Calculated properties

scalar-relativistic CCSD(T) gives an isolated neutral Rb–Cs atom pair (energies in the center-of-mass system, collision at zero impact parameter, lowest state found) (remark: not checked against measurements) a r_min at 1000 eV of 0.704 Å and a r_min at 3000 eV of 0.4943 Å.

scalar-relativistic PBE0 gives an isolated neutral C–Ti atom pair (energies in the center-of-mass system, collision at zero impact parameter, lowest state found) (remark: not checked against measurements) a r_min at 1 eV of 1.221 Å, a r_min at 3 eV of 1.171 Å, a r_min at 10 eV of 1.061 Å, a r_min at 30 eV of 0.908 Å, a r_min at 100 eV of 0.710 Å and a r_min at 300 eV of 0.523 Å.

scalar-relativistic CCSD(T) gives an isolated neutral Zn–Pd atom pair (energies in the center-of-mass system, collision at zero impact parameter, lowest state found) (remark: not checked against measurements) a r_min at 1 eV of 1.852 Å, a r_min at 3 eV of 1.741 Å, a r_min at 10 eV of 1.555 Å, a r_min at 30 eV of 1.342 Å, a r_min at 100 eV of 1.084 Å and a r_min at 300 eV of 0.843 Å.

scalar-relativistic r²SCAN predicts that an isolated neutral Kr–Ir atom pair (energies in the center-of-mass system, collision at zero impact parameter, lowest state found) (remark: not checked against measurements) has a r_min at 300 eV of 0.941 Å, a r_min at 1000 eV of 0.696 Å and a r_min at 3000 eV of 0.512 Å.

scalar-relativistic CCSD(T) gives an isolated neutral S–Cr atom pair (energies in the center-of-mass system, collision at zero impact parameter, lowest state found) (remark: not checked against measurements) a r_min at 1000 eV of 0.4632 Å and a r_min at 3000 eV of 0.305 Å.

scalar-relativistic MP2 gives an isolated pair of neutral K and Fe atoms (lowest electronic state found, head-on collision, by centre-of-mass energy) (remark: not checked against measurements; far from CCSD(T), as second order isn't enough) a r_min at 10 eV of 1.417 Å and a r_min at 30 eV of 1.165 Å.

scalar-relativistic CCSD(T) predicts that an isolated pair of neutral Mn and Ba atoms (lowest electronic state found, head-on collision, by centre-of-mass energy) (remark: not checked against measurements; less sure, as one determinant describes the pair poorly) has a r_min at 3 eV of 2.010 Å.

scalar-relativistic LDA predicts that an isolated neutral As–Y atom pair (energies in the center-of-mass system, collision at zero impact parameter, lowest state found) (remark: not checked against measurements) has a r_min at 1000 eV of 0.617 Å and a r_min at 3000 eV of 0.436 Å.

scalar-relativistic Hartree-Fock gives an isolated pair of neutral V and Au atoms (lowest electronic state found, head-on collision, by centre-of-mass energy) (remark: not checked against measurements) a r_min at 1 eV of 2.050 Å, a r_min at 3 eV of 1.923 Å, a r_min at 10 eV of 1.670 Å, a r_min at 30 eV of 1.396 Å, a r_min at 100 eV of 1.104 Å and a r_min at 300 eV of 0.868 Å.

scalar-relativistic Hartree-Fock predicts that an isolated neutral Be–K atom pair (energies in the center-of-mass system, collision at zero impact parameter, lowest state found) (remark: not checked against measurements) has a r_min at 1000 eV of 0.2768 Å and a r_min at 3000 eV of 0.152 Å.

scalar-relativistic Hartree-Fock gives an isolated neutral Al–Sb atom pair (energies in the center-of-mass system, collision at zero impact parameter, lowest state found) (remark: not checked against measurements) a r_min at 1000 eV of 0.542 Å.

scalar-relativistic CCSD(T) predicts that an isolated neutral Tc–Sn atom pair (energies in the center-of-mass system, collision at zero impact parameter, lowest state found) (remark: not checked against measurements) has a r_min at 10 eV of 1.733 Å, a r_min at 30 eV of 1.503 Å and a r_min at 100 eV of 1.212 Å.

scalar-relativistic Hartree-Fock gives an isolated pair of neutral Cl and La atoms (lowest electronic state found, head-on collision, by centre-of-mass energy) (remark: not checked against measurements) a r_min at 1 eV of 1.952 Å, a r_min at 3 eV of 1.875 Å, a r_min at 10 eV of 1.701 Å, a r_min at 30 eV of 1.460 Å, a r_min at 100 eV of 1.152 Å and a r_min at 300 eV of 0.860 Å.

scalar-relativistic PBE0 gives an isolated neutral Si–Ni atom pair (energies in the center-of-mass system, collision at zero impact parameter, lowest state found) (remark: not checked against measurements) a r_min at 1 eV of 1.555 Å, a r_min at 3 eV of 1.476 Å, a r_min at 10 eV of 1.314 Å, a r_min at 30 eV of 1.106 Å, a r_min at 100 eV of 0.874 Å and a r_min at 300 eV of 0.674 Å.

scalar-relativistic r²SCAN gives an isolated neutral Lu–Os atom pair (energies in the center-of-mass system, collision at zero impact parameter, lowest state found) (remark: not checked against measurements; lacks spin-orbit coupling, which matters here) a r_min at 1 eV of 1.757 Å, a r_min at 3 eV of 1.695 Å, a r_min at 10 eV of 1.566 Å, a r_min at 30 eV of 1.401 Å and a r_min at 100 eV of 1.182 Å.

scalar-relativistic r²SCAN gives an isolated neutral Ar–Cu atom pair (energies in the center-of-mass system, collision at zero impact parameter, lowest state found) (remark: not checked against measurements) a r_min at 1 eV of 1.906 Å, a r_min at 3 eV of 1.680 Å, a r_min at 10 eV of 1.430 Å, a r_min at 30 eV of 1.191 Å, a r_min at 100 eV of 0.917 Å and a r_min at 300 eV of 0.700 Å.

scalar-relativistic CCSD(T) gives an isolated neutral F–Ge atom pair (energies in the center-of-mass system, collision at zero impact parameter, lowest state found) (remark: not checked against measurements) a r_min at 1000 eV of 0.4136 Å and a r_min at 3000 eV of 0.2695 Å.

scalar-relativistic r²SCAN predicts that an isolated neutral Ar–Co atom pair (energies in the center-of-mass system, collision at zero impact parameter, lowest state found) (remark: not checked against measurements) has a r_min at 300 eV of 0.691 Å, a r_min at 1000 eV of 0.4885 Å and a r_min at 3000 eV of 0.327 Å.

scalar-relativistic MP2 predicts that an isolated neutral Li–Kr atom pair (energies in the center-of-mass system, collision at zero impact parameter, lowest state found) (remark: not checked against measurements) has a r_min at 1000 eV of 0.2914 Å and a r_min at 3000 eV of 0.1702 Å.

scalar-relativistic CCSD(T) predicts that an isolated neutral Ne–Xe atom pair (energies in the center-of-mass system, collision at zero impact parameter, lowest state found) (remark: the same calculation in r2SCAN missed its lab check on noble gases' repulsion below 80 eV) has a r_min at 1 eV of 2.357 Å, a r_min at 3 eV of 2.037 Å, a r_min at 10 eV of 1.655 Å, a r_min at 30 eV of 1.298 Å, a r_min at 100 eV of 0.991 Å and a r_min at 300 eV of 0.754 Å.

scalar-relativistic LDA predicts that an isolated neutral O–Ge atom pair (energies in the center-of-mass system, collision at zero impact parameter, lowest state found) (remark: not checked against measurements) has a r_min at 1 eV of 1.211 Å, a r_min at 3 eV of 1.184 Å, a r_min at 10 eV of 1.113 Å, a r_min at 30 eV of 0.993 Å, a r_min at 100 eV of 0.799 Å and a r_min at 300 eV of 0.588 Å.

scalar-relativistic Hartree-Fock gives an isolated neutral Cr–Ag atom pair (energies in the center-of-mass system, collision at zero impact parameter, lowest state found) (remark: not checked against measurements) a r_min at 1 eV of 2.194 Å, a r_min at 3 eV of 1.966 Å, a r_min at 10 eV of 1.666 Å, a r_min at 30 eV of 1.375 Å, a r_min at 100 eV of 1.065 Å and a r_min at 300 eV of 0.821 Å.

scalar-relativistic r²SCAN predicts that an isolated neutral Fe–Re atom pair (energies in the center-of-mass system, collision at zero impact parameter, lowest state found) (remark: not checked against measurements; lacks spin-orbit coupling, which matters here) has a r_min at 1 eV of 1.663 Å, a r_min at 3 eV of 1.567 Å, a r_min at 10 eV of 1.425 Å, a r_min at 30 eV of 1.257 Å and a r_min at 100 eV of 1.046 Å.

scalar-relativistic LDA predicts that an isolated neutral H–Fe atom pair (energies in the center-of-mass system, collision at zero impact parameter, lowest state found) (remark: not checked against measurements) has a r_min at 1 eV of 1.009 Å, a r_min at 3 eV of 0.937 Å, a r_min at 10 eV of 0.790 Å, a r_min at 30 eV of 0.612 Å, a r_min at 100 eV of 0.4249 Å and a r_min at 300 eV of 0.2816 Å.